compound & space group & system & theory & remark & result \\
\hline
Mg$_2$Zn$_3$S$_2$Se$_3$ & R3m & - & DFT-PBEsol & - & frequency of the lowest Γ-point optical mode (negative values denote imaginary frequencies) 35.55 cm⁻¹; one-third of the trace of the high-frequency dielectric tensor 5.876; long-wavelength index of refraction (isotropic average) 2.424; birefringence (n$_e$ − n$_o$) -0.066 \\
PdCuIn$_2$ & Fm-3m & - & DFT (r2SCAN) & - & frequency of the lowest Γ-point optical mode (negative values denote imaginary frequencies) 84.78 cm⁻¹ \\
FePd$_2$Cu & P4/mmm & - & DFT (r2SCAN) & - & frequency of the lowest Γ-point optical mode (negative values denote imaginary frequencies) 103.9 cm⁻¹ \\
Mo2RhPt & Pmmm & - & DFT (r2SCAN) & - & frequency of the lowest Γ-point optical mode (negative values denote imaginary frequencies) 113.0 cm⁻¹ \\
Y$_6$Ge$_3$Se$_2$S & C2/m & +1.5% biaxial strain in (001), no Poisson relaxation & SevenNet-l3i5 (machine-learned potential) & - & frequency of the lowest Γ-point optical mode (negative values denote imaginary frequencies) 72.60 cm⁻¹ \\
Ru2RhPt & P2/m & - & DFT-PBEsol & - & frequency of the lowest Γ-point optical mode (negative values denote imaginary frequencies) 110.4 cm⁻¹; electron-phonon coupling constant λ 0.522; electronic MFP λ$_e$ (T = 300 K) 5.011 nm \\
Ca$_2$CoZnO$_2$Se$_2$ & P3m1 & - & hybrid DFT (HSE06) & not the ground state & frequency of the lowest Γ-point optical mode (negative values denote imaginary frequencies) 55.85 cm⁻¹ \\
Rh$_3$Ga$_2$Al & P4/mmm & - & BEEF-vdW & - & frequency of the lowest Γ-point optical mode (negative values denote imaginary frequencies) 80.95 cm⁻¹ \\